SiH3(NiPr2) adsorbed on hydroxylated α-cristobalite SiO2(101) with 4.9 single Si–OH groups per nm², coverage 0.61 per nm², intact by r2SCAN+rVV10 → adsorption-induced deformation energy of the surface 0.14 eV, deformation energy of the adsorbate 0.09 eV, interaction energy of the deformed adsorbate and surface -1.03 eV, nonlocal dispersion contribution to the adsorption energy -0.38 eV